{"compound": "YCo2Ir3", "space_group": "Cmmm, #65", "method": "MACE-MPA-0 (machine-learned potential)", "remark": "doubtful: the cell and its end members may not have kept one structure", "enthalpy of mixing ΔH_mix from the P6/mmm end members YCo5 and YIr5 [meV per atom]": -52.95}
{"compound": "Ti6Co7(10-11) surface", "space_group": "R-3m, #166", "system": "12.1 Å film", "method": "DFT-r2SCAN", "remark": "doubtful", "density of states within about 0.2 eV of the Fermi energy [states/eV per atom]": 0.976, "degree of spin polarisation around E_F [%]": -31.95}